Task: estimate the HSE06+SOC result for hole-type charge carriers in As6BaPt4 (space group C2/c).
Answer: absolute Seebeck coefficient S(T = 600 K) at doping level N = 1e+18 cm⁻³ 567 uV/K, absolute Seebeck coefficient S(T = 600 K) at doping level N = 1e+19 cm⁻³ 385 uV/K, absolute Seebeck coefficient S(T = 600 K) at doping level N = 1e+20 cm⁻³ 207 uV/K and absolute Seebeck coefficient S(T = 600 K) at doping level N = 1e+21 cm⁻³ 65 uV/K